Calculated properties

r2SCAN run on TaTi2C2Si in P3m1, +1.5% shear strain between [1-100] and [11-20] finished: strain energy per atom = 0.998 meV per atom, stress in shear = 1.771 GPa
r2SCAN run on Ge5SiC2 in R3m, +2% biaxial strain in the (0001) plane, other dimensions held (remark: doubtful) finished: DOS near EF (about ±0.2 eV) = 0.066 states/eV per atom
PBE run on Mg2C2O3Te3 in C2 finished: CBM effective mass = 0.40 mₑ
HSE06@PBE run on SnS2 in Fd-3m, +2.25% biaxial strain in the (001) plane, other dimensions held finished: calculated minimum vertical band gap = 2.042 eV; vs measured: unstrained SnS2 (CdI2 type, P-3m1): smallest direct gap 2.88 eV (single crystal, forbidden direct transitions, optical absorption)
LDA (VWN) run on FeNiB in Fmmm finished: DOS near EF (about ±0.2 eV) = 0.955 states/eV per atom, spin polarization near the Fermi level = -15.52 %, highest spin magnetic moment among all atomic sites = 1.248 μB
PBE+D3(BJ) run on NbMoS4 in P2/m, at 1 GPa finished: DOS near EF (about ±0.2 eV) = 0.530 states/eV per atom
HSE06@PBE run on Ge3Si3N8 in Pm, -2.25% uniaxial strain along [010], other dimensions held finished: calculated band gap Eg = 5.06 eV
PET-MAD-S 1.6 (machine-learned potential) run on GaAlN2 in R3m, +3% biaxial strain in the (11-20) plane finished: frequency of the lowest Γ-point optical mode (negative values denote imaginary frequencies) = 186.5 cm⁻¹